First-principles data

When AsInK (C2/m) is calculated with MACE-MPA-0 (machine-learned potential), the mean atomic volume is 32.1 Å³/atom. When Mg8SeTe7 (R3m) is calculated with DFT (PBEsol), the mean atomic volume is 32.4 Å³/atom.